Task: estimate the DFT (r2SCAN) result for the complex formed by an interstitial H atom and an interstitial F atom (H_i–F_i) in monoclinic hafnium(IV) oxide (charge 0, atom: Hf with 7 O at 2.05 to 2.35 Å and 1 F at 2.31 Å, 2.3 Å from the defect).
Answer: QTAIM atomic charge of Hf in the ground state 2.67 e and Bader charge difference Δq of Hf (defective minus pristine crystal) 0.02 e

Q: What does r²SCAN+rVV10 give for NMe3 adsorbed on bare α-MoO3(010) (adsorbed without dissociation, 0.77/nm²) (remark: the gap nearly closes, so it's sensitive to the cell and method)?
A: The substrate deformation energy E_def,sub is 0.05 eV, the adsorbate contribution to the deformation energy is 0.20 eV, the ΔE_int of the deformed adsorbate and slab is -0.80 eV and the Ec^nl contribution to E_ads is -0.22 eV.